Q: What does ωB97M-V//r2SCAN+rVV10 give for the reaction Si-H* + SiH2(NEt2)2 → Si-SiH2(NEt2)* + HNEt2 (ligand exchange on a hydrogen-ended surface) on Si0.5Ge0.5(100)-(2×1) slab whose dimer atoms each carry one H (1.22 nm² cell) (remark: not checked against measurements; a higher saddle may lie on the way; a lower path may exist; one random arrangement of the alloy; the saddle covers only part of the step)?
A: The activation barrier relative to the adsorbed state is 1.16 eV, the transition state energy with respect to the isolated reactants is 0.36 eV and the overall kinetic barrier for reaction and desorption (largest cumulative climb between any state and a later one) is 1.16 eV.

Task: estimate the RPBE ΔSCF on r2SCAN+rVV10 geometries result for a surface Si atom (bonded to 2 Si and 3 Ti, and to O of the adsorbate; 0.1 Å below the adsorbate-free surface's top heavy atom) beside reacted W(CO)6 (split into C6O5W (on Si and Ti) and O (on Si and Ti)) on bare C54-TiSi2(001) (coverage 0.64 per nm²) (remark: its lab check passed, but had no case like this; the thin slab distorts; the surface is metastable, as it has a lower form; other products may be lower).
Answer: Si 2p3/2 core-level binding energy (CLBE, Fermi-level reference, aligned to one measured peak) 99.86 eV and XPS chemical shift of Si 2p3/2 from the substrate component 0.78 eV

Task: estimate the HSE06 on r2SCAN geometries result for a Zn atom (neighbours O at 1.96, 2.04, 2.08, 2.22 and 2.26 Å; nearest metal In at 2.99 Å; 1.74 Å from the defect) at an O vacancy (charge +2; the missing O was bonded to 2 In and 1 Zn; nearest metals Zn at 1.7 Å, In at 2.5 Å, In at 2.6 Å, In at 3.4 Å and In at 3.5 Å) in amorphous multicomponent oxide with In, Ga and Zn cations in a mole ratio of 10:1:1 (remark: such values missed their lab check; a learned potential made the glass).
Answer: ⁶⁷Zn quadrupole coupling C_Q (eQV_zz/h) 22.2 MHz and asymmetry parameter of the nuclear quadrupole interaction 0.77

Task: estimate the HSE06 ΔSCF on r2SCAN+rVV10 geometries result for a surface As atom (bonded to 3 Ga, and to Ta of the adsorbate; 0.1 Å below the adsorbate-free surface's top heavy atom) beside intact adsorbed Ta(NMe2)5 on GaAs(110) (clean surface) (coverage 0.74 per nm²) (remark: its lab check passed, but had no case like this; its calibration, in a metal, may not carry over).
Answer: binding energy E_b of the arsenic 3d5/2 level with respect to the vacuum level of the surface without adsorbates (calibrated to one measured line) 45.45 eV

Task: estimate the PBEsol on HSE06 geometries result for sulfur at the carbon position complexed with a vacant silicon site (S_C–Va_Si) in 4H-silicon carbide (4H polytype, charge -1, spin 1/2, on the hexagonal site of C and the quasi-cubic site of Si, about C1 symmetry, nucleus: Si with 4 C at 1.84 to 1.89 Å, 1.84 Å from the atom with the most spin) (remark: the isotropic part lacks core polarization).
Answer: isotropic HFCC of ²⁹Si 23.2 MHz and ²⁹Si anisotropic hyperfine parameter b (with A∥ = a + 2b) 0.47 MHz

Q: What does r2SCAN ΔSCF on HSE06 geometries give for a C atom (bonded to 1 C at 1.61 Å and 3 Si at 1.89 to 1.94 Å; 1.3 Å from the defect's centre; 1.2 Å into the 4H-SiC from the interface at the Si face (0001) of 4H-SiC) at a regular C-C bond with added 2 H (charge 0; 0.6 Å into the 4H-SiC from the interface at the Si face (0001) of 4H-SiC) in a stack of SiO2 on the polar faces of 4H-SiC (model 4) (remark: atoms' shifts narrowly missed their lab check; one small model of the interface; the named bond stays whole, and another breaks)?
A: The ΔBE(C 1s) vs. the interior average of defect-free 4H-SiC is 0.72 eV.

Task: estimate the PW6B95-D3(BJ)//ωB97X-D3(BJ) result for the gas-phase proton-transfer reaction SiH2I2 + HBr → SiHBrI2 + H2 (remark: the same calculation in ωB97M-V missed its lab check on activation energies).
Answer: activation enthalpy ΔH‡ at 298 K for the singlet pathway from isolated reactants 141.4 kJ mol⁻¹

Task: estimate the DFT (PBEsol) result for the band of the Si-O stretch of OH bonded to Hf and Si (one mode per cell) at the reacting site after the step Ge-O-H* + Hf(NMe2)4 → Ge-O-Hf(NMe2)3* + HNMe2 (earlier: GeCl4 binds at O-H and loses Cl as HCl, then H2O replaces the grafted group's Cl with OH, releasing HCl (three times)) on hydroxylated α-cristobalite SiO2(101) (single silanols, 4.9 OH/nm²) (1.6 nm² cell) (remark: not checked against measurements; the product may have lower forms).
Answer: per-cell infrared absorption intensity for light polarized normal to the surface 110 km/mol